bare W(110) vs. amorphous Si3N4 (4.3 nm⁻² NH2, 4.3 nm⁻² NH), initial uptake of tetrakis(dimethylamido)hafnium after the inhibitor butanoic acid (100 Pa; a full layer wherever it stays), 10 Pa precursor partial pressure by transition-state theory on r²SCAN+rVV10 (no better than guessing on published processes) (remark: this method missed its lab check on sticking probabilities; first steps on ideal surfaces, not a film's selectivity; one patch of a glass that a learned potential made; the slab has a lower form; this approach missed its lab check on selectivity; uptake on Si3N4 may be too low; uptake on W(110) is rough) => log10 of the uptake rate on W(110) over that on Si3N4 (150 °C) 51.3, log10 of the uptake rate on W(110) over that on Si3N4 (250 °C) 41.5, log10 of the uptake rate on W(110) over that on Si3N4 (350 °C) 34.8